Calculated properties

- tetragonal InGaSb2(100) [zincblende (110)]/zinc-blende ZnTe(110) heterojunction: r2SCAN+rVV10 (remark: not checked against measurements) valence-band edge of InGaSb2 above that of ZnTe 0.79 eV, conduction-band edge of InGaSb2 above that of ZnTe -0.93 eV
- tetragonal Rb2CaH4(001)/chalcopyrite AgAlTe2(110) heterojunction: r2SCAN+rVV10 with HSE06 band edges valence-band edge of Rb2CaH4 above that of AgAlTe2 -1.15 eV, conduction-band edge of Rb2CaH4 above that of AgAlTe2 1.32 eV
- tetragonal ZnSnAs2(100)/chalcopyrite MgGeP2(001) heterojunction: r2SCAN+rVV10 (remark: not checked against measurements) valence-band edge of ZnSnAs2 above that of MgGeP2 0.73 eV, conduction-band edge of ZnSnAs2 above that of MgGeP2 -0.67 eV
- tetragonal ZrO2(101)/orthorhombic Ba2ZnAs2(010) heterojunction: r2SCAN+rVV10 with HSE06 band edges valence-band edge of ZrO2 above that of Ba2ZnAs2 -3.74 eV, conduction-band edge of ZrO2 above that of Ba2ZnAs2 0.84 eV
- cubic BaZrO3(110)/orthorhombic GeS(001) heterojunction: r2SCAN+rVV10 with HSE06 band edges valence-band edge of BaZrO3 above that of GeS -2.80 eV, conduction-band edge of BaZrO3 above that of GeS 0.19 eV
- hexagonal Si3N4(10-10)/rhombohedral Bi2GeTe4(0001) heterojunction: r2SCAN+rVV10 with HSE06 band edges valence-band edge of Si3N4 above that of Bi2GeTe4 -1.56 eV
- hexagonal GaS(0001)/monoclinic HgCdO2(100) heterojunction: r2SCAN+rVV10 with HSE06 band edges valence-band edge of GaS above that of HgCdO2 0.24 eV, conduction-band edge of GaS above that of HgCdO2 0.67 eV
- cubic TiNiSn(100)/triclinic Nb2Se9(001) heterojunction: r2SCAN+rVV10 with HSE06 band edges valence-band edge of TiNiSn above that of Nb2Se9 0.50 eV, conduction-band edge of TiNiSn above that of Nb2Se9 -0.39 eV
- monoclinic ZrO2(11-1)/cubic CdTe(100) heterojunction: r2SCAN+rVV10 with HSE06 band edges valence-band edge of ZrO2 above that of CdTe -3.28 eV, conduction-band edge of ZrO2 above that of CdTe 0.63 eV
- I-42d ZnGeAs2(100) on F-43m AlP(100), fit 2: r2SCAN+rVV10 with HSE06 band edges (remark: not checked against measurements) valence-band edge of ZnGeAs2 above that of AlP 1.22 eV, conduction-band edge of ZnGeAs2 above that of AlP -0.02 eV
- hexagonal ZnO(10-10)/4H SiC(11-20) heterojunction: r2SCAN+rVV10 with HSE06 band edges valence-band edge of ZnO above that of SiC -1.78 eV, conduction-band edge of ZnO above that of SiC -2.40 eV
- orthorhombic SiSe2(110)/orthorhombic Na2PtO2(011) heterojunction: r2SCAN+rVV10 with HSE06 band edges valence-band edge of SiSe2 above that of Na2PtO2 -1.63 eV, conduction-band edge of SiSe2 above that of Na2PtO2 -2.16 eV
- F-43m ZnTe(110) on I-42d CuGaTe2(110): r2SCAN+rVV10 with dielectric-dependent hybrid r2SCAN band edges valence-band edge of ZnTe above that of CuGaTe2 -0.61 eV
- C2/m Al2O3(100) on F-43m AlSb(110): r2SCAN+rVV10 with HSE06 band edges valence-band edge of Al2O3 above that of AlSb -2.81 eV, conduction-band edge of Al2O3 above that of AlSb 2.27 eV
- cubic SrTiO3(100)/zinc-blende ZnTe(100) heterojunction: r2SCAN+rVV10 with HSE06 band edges valence-band edge of SrTiO3 above that of ZnTe -2.08 eV, conduction-band edge of SrTiO3 above that of ZnTe -0.78 eV
- orthorhombic AlGaN2(100) [wurtzite (11-20)]/Ruddlesden-Popper Ca3Ti2O7(110) heterojunction: r2SCAN+rVV10 with HSE06 band edges valence-band edge of AlGaN2 above that of Ca3Ti2O7 1.16 eV, conduction-band edge of AlGaN2 above that of Ca3Ti2O7 1.52 eV
- rhombohedral LiCoO2(10-14)/c-BN(110) heterojunction: r2SCAN+rVV10 with HSE06 band edges valence-band edge of LiCoO2 above that of BN 0.15 eV, conduction-band edge of LiCoO2 above that of BN -1.39 eV
- cubic InSb(110)/orthorhombic ScAlN2(100) [wurtzite (11-20)] heterojunction: r2SCAN+rVV10 with HSE06 band edges valence-band edge of InSb above that of ScAlN2 1.66 eV, conduction-band edge of InSb above that of ScAlN2 -2.47 eV
- R-3m Ba3As2O8(01-12) on F-43m ZnSe(110): r2SCAN+rVV10 with HSE06 band edges valence-band edge of Ba3As2O8 above that of ZnSe -2.85 eV, conduction-band edge of Ba3As2O8 above that of ZnSe 1.08 eV
- eulytite-type Bi4Ge3O12(110)/γ-Sr2GeSe4(100) heterojunction: r2SCAN+rVV10 with HSE06 band edges valence-band edge of Bi4Ge3O12 above that of Sr2GeSe4 -0.99 eV
- orthorhombic KCuO2(010)/monoclinic SrAl4O7(100) heterojunction: r2SCAN+rVV10 with HSE06 band edges valence-band edge of KCuO2 above that of SrAl4O7 0.39 eV, conduction-band edge of KCuO2 above that of SrAl4O7 -2.26 eV
- antifluorite Li2O(111)/cubic BP(111)B heterojunction: r2SCAN+rVV10 with HSE06 band edges valence-band edge of Li2O above that of BP -2.60 eV, conduction-band edge of Li2O above that of BP 2.11 eV
- tetragonal MgF2(110)/cubic LaAlO3(110) heterojunction: r2SCAN+rVV10 with HSE06 band edges valence-band edge of MgF2 above that of LaAlO3 -3.05 eV, conduction-band edge of MgF2 above that of LaAlO3 1.72 eV
- monoclinic ScTaO4(010)/rhombohedral BaNiF6(10-10) heterojunction: r2SCAN+rVV10 with HSE06 band edges valence-band edge of ScTaO4 above that of BaNiF6 2.44 eV, conduction-band edge of ScTaO4 above that of BaNiF6 4.25 eV